| crystal | symmetry | method | remark | result |
|---|---|---|---|---|
| Ga$_2$PdCaGe | I4mm | r²SCAN | - | lattice parameter a 4.103 angstrom; lattice parameter c 11.34 angstrom; density 6.237 g/cm3; mean nearest-neighbour distance 2.634 angstrom |
| Sr2YScAu4Zn4 | C2/m | vdW-DF3-opt1 | - | electronic density of states near the Fermi level (within about 0.4 eV) 0.682 states/eV per atom |
| CuNb$_4$Te$_8$ | F$\bar{4}$3m | PET-OMat-S (machine-learned potential) | - | minimum optical phonon frequency ω$_{min}$ at the Γ point (imaginary modes negative) 41.24 cm^-1 |
| FeCaOSe | P2$_1$ | r²SCAN | doubtful | effective mass of electrons 3.61 m₀ |
| MnRuBi3 | Cmmm | GGA-PBEsol | - | V/N 23.7 Å3/atom |
| Rh$_3$RuZr$_2$Hf$_2$ | Cm | r²SCAN | - | density 11.14 g/cm3; mean nearest-neighbour distance 2.692 angstrom; lattice parameter a 6.490 angstrom; unit-cell parameter b 8.879 angstrom; lattice parameter c 9.951 angstrom; angle between the a and c axes of the conventional cell 99.32 ° |
| NbMnAl | P63/mmc | HSE | - | electronic density of states near the Fermi level (within about 0.2 eV) 0.436 states/eV per atom; spin polarization P close to the Fermi level 7.23 %; largest single-site spin moment (m$_{max}$) 3.729 Bohr magnetons |
| NbHf$_3$N | Pm$\bar{3}$m | WC | - | V/N 17.3 Å3/atom |